Crystal  Space group  System  Theory  Result
tetragonal CrNb4S4  I4/m, tetragonal  -  r²SCAN  site magnetic moment (max.) 1.73 μB; J_s 0.00 T; magnitude of the spin polarisation P at the Fermi energy 0.00 %; energy of the lowest non-ferromagnetic order relative to the ferromagnetic state -13 meV per magnetic atom
orthorhombic Rb3VSe3S  Pnma, orthorhombic  -  r²SCAN+rVV10  calculated density 3.72 g/cm3; energy relative to competing phases -8 meV/atom; cohesive energy per atom 3.64 eV/atom
Mn5Si  C2/m  (201) surface  r²SCAN  γ_surf 1.91 J/m^2
InAl3N4  Pmn21  -  HSE  computed lowest direct bandgap 3.98 eV; bandgap calculated with spin–orbit coupling (SOC) 3.98 eV; calculated density 4.56 g/cm3; energy relative to competing phases 41 meV/atom